perovskite SrBiO3 (111) was studied in DFT-r2SCAN (remark: perhaps lowered by a distortion), where its specific surface energy equals 0.68 J/m2.
Within DFT-PBEsol, Sc5Zr5N4 (10-13) (P-3m1) is found to have a specific surface energy of 1.67 J/m2.
KTi2Si4O12 (001) (C2/m) was studied in DFT-r2SCAN (remark: may be polar), where its specific surface energy equals 0.46 J/m2.
Within DFT-r2SCAN, Ti2TaC3 (001) (Immm) is found to have a specific surface energy of 1.69 J/m2.
FeIrSi (210) (Pnma) was studied in DFT-r2SCAN, where its specific surface energy equals 1.95 J/m2.
Within DFT-r2SCAN, Zr15GeO32 (110) (I-42m) is found to have a specific surface energy of 1.55 J/m2.
Cu2InAlO4 (12-1) (P2/c) was studied in DFT-r2SCAN, where its specific surface energy equals 0.83 J/m2.
Al3RuO6 (01-12) (R3) was studied in DFT-r2SCAN, where its specific surface energy equals 1.68 J/m2.